Calculated properties

Q: What does r2SCAN meta-GGA give for a (101) slab of orthorhombic In2SnO5 (space group Pnma)?
A: The specific surface energy is 1.2 J/m^2.

Task: estimate the r²SCAN+rVV10 result for a (01-14) slab of trigonal ZrSnSe4 (space group P-3m1).
Answer: specific surface energy 0.5 J/m^2